Simulation summary

formula & symmetry & system & functional & remark & result \\
\hline
Si & Fd-3m, #227 & C_Si at the (111) extrinsic stacking fault, charge 0 & r2SCAN (VASP) & not checked against measurements & ΔE_seg (site adjacent to the fault plane, nearest position, negative = segregation favored) 0.024 eV; segregation energy at the lowest-energy site near the fault (negative = bound) 0.004 eV; change in fault energy per 1% of sites, estimated for a dilute random solid solution -2.0 mJ/m² \\
InSb & F-43m, #216 & substitutional Ti on the In site at the (111) intrinsic stacking fault, charge +1 & r2SCAN (VASP) & not checked against measurements; uncertain by about 0.005 eV from the potential step across the fault & dopant segregation energy at the site closest to the fault plane, taken from the side of the polar fault with the lower dopant energy, negative values meaning segregation is favored -0.078 eV \\